[rev-vdW-DF2] RuF5(ads) → RuF4(ads) + F(ads) on Al-terminated RuAl(100) at an F precoverage of 11.2 nm⁻², 1.07 nm² cell (remark: the surface itself rearranges; the layer rearranges into a higher form than its reference, and a lower one may exist): breaking Ru-F bond distance at the TS = 2.45 angstrom, TS imaginary mode frequency with a frozen slab (absolute value) = 148 cm^-1, q_Bader(ads) at the TS = -2.62 e, zero-point energy correction to the forward activation energy = -0.03 eV
[DFT-HSE06] rhombohedral aluminum fluoride, O_F (remark: a charge may not be stable; the carriers may be the host's own; the host's gap may be too narrow; not checked against measurements): double donor level (+2/+1) above Ev = 0.28 eV, double donor level (+2/+1) below Ec = 10.26 eV